[r²SCAN, for the best-conducting or the mean polarisation] full-Heusler PbPd2Y: lowest plasmon energy (best-conducting or mean polarization) = 12.20 eV
[r²SCAN, for the best-conducting or the mean polarisation] SrSb2SeF (I4/mmm): lowest plasmon energy (best-conducting or mean polarization) = 4.08 eV